Calculated properties

Calculations on Au$_5$Bi (space group #155) with PET-OMat-S (machine-learned potential) yield a VRH shear modulus G of 20.11 GPa, a Young's modulus (Voigt–Reuss–Hill average) of 56.89 GPa, an elastic modulus C$_{11}$ of 127.2 GPa, an elastic modulus C$_{12}$ of 93.08 GPa, an elastic modulus C$_{13}$ of 104.7 GPa and an elastic modulus C$_{33}$ of 148.6 GPa.